Computed values

| compound | space group | case | method | remark | result |
|---|---|---|---|---|---|
| hafnium disulfide | R-3m, rhombohedral | Al-on-Hf substitution (Al_Hf) | DD-RSH-CAM | further charges may be stable | transition level above valence band (+1/-1) 0.41 eV; transition level below conduction band (+1/-1) 1.64 eV |
| BiSbTe3 | P2/m, monoclinic | Sn-on-Sb substitution (Sn_Sb) | r2SCAN+rVV10 with HSE06 band edges | - | transition level above valence band (0/-1) 0.00 eV; transition level below conduction band (0/-1) 0.63 eV |
| ZnSc2O4 | Fd-3m | Zr on Sc's site | HSE06 | further charges may be stable | transition level above valence band (+1/0) 4.85 eV; transition level below conduction band (+1/0) 0.03 eV |
| Ag5CsTe3 | P4_2/mnm, tetragonal | Cd-on-Ag substitution (Cd_Ag), on the 4g position, fractional coordinates 0.18, 0.82, 0 | HSE06 | - | transition level above valence band (+1/0) 0.51 eV; transition level below conduction band (+1/0) 0.01 eV |
| zincblende Si0.5Ge0.5 | F-43m, cubic | Ge vacancy (V_Ge), ordered alloy | r²SCAN | v_Ge(+1) can rearrange into a lower defect; v_Ge(0) can rearrange into a lower defect; at or just beyond a band edge in HSE06 | transition level above valence band (+1/0) -0.11 eV |
| BeCdP4Si2 | I-4, tetragonal | Cd vacancy (V_Cd) | HSE06 | - | transition level above valence band (-1/-2) 0.86 eV; transition level below conduction band (-1/-2) 1.20 eV |
| AgBaFS | P4/nmm, tetragonal | S-on-F antisite (S_F) | HSE06 | further charges may be stable | transition level above valence band (0/-1) 0.49 eV; transition level below conduction band (0/-1) 2.04 eV |
| BaP10 | Cmc2_1, orthorhombic | P vacancy (V_P), Wyckoff position 4a (0, 0.45, 0.94) | DD-RSH-CAM | further charges may be stable | transition level above valence band (+1/-1) 1.31 eV; transition level below conduction band (+1/-1) 0.73 eV |
| cristobalite-type boron arsenate | - | interstitial O (O_i) | r2SCAN with HSE06 band edges | - | transition level above valence band (0/-1) 3.87 eV; transition level below conduction band (0/-1) 2.99 eV; transition level above valence band (-1/-2) 4.90 eV; transition level below conduction band (-1/-2) 1.96 eV |
| O9Te2V2 | P2_1/c, monoclinic | interstitial Te (Te_i) | r2SCAN with HSE06 band edges | - | transition level above valence band (+4/+3) 1.88 eV; transition level below conduction band (+4/+3) 1.36 eV |
| HfO2 | Pca21 | Sc on Hf's site next to Ta on Hf's site | HSE06 | some electrons of Sc_Hf–Ta_Hf(-4) may be the host's own; some electrons of Sc_Hf–Ta_Hf(-5) may be the host's own; Sc_Hf–Ta_Hf(-5) may not be converged | transition level above valence band (-4/-5) 5.71 eV; transition level below conduction band (-4/-5) 0.37 eV |
| ordered Sr0.25Ca0.75O | Pm-3m, cubic | interstitial Ca (Ca_i) | DD-RSH-CAM | further charges may be stable | transition level above valence band (+2/+1) 5.95 eV; transition level below conduction band (+2/+1) 0.81 eV |